Computed values

bare C54-TiSi2(001), surface Ti atom (bonded to 10 Si; 2.1 Å below the surface's top heavy atom; one of 4 alike) by r²SCAN on r²SCAN+rVV10 geometries (remark: the thin slab distorts; the surface is metastable, as it has a lower form) -> ground-state partial charge on Ti from Bader analysis 1.24 e, Bader charge of Ti with the core hole (hole charge included) 0.82 e
bare TiN(100), surface Ti atom (bonded to 5 N, and to O of the adsorbate; 0.5 Å above the adsorbate-free surface's top heavy atom; one of 3 alike) beside reacted O3 (split into 3 × O (on Ti)), coverage 0.86 per nm² by r²SCAN on r²SCAN+rVV10 geometries (remark: other products may be lower) -> ground-state partial charge on Ti from Bader analysis 1.98 e, Bader charge of Ti with the core hole (hole charge included) 1.69 e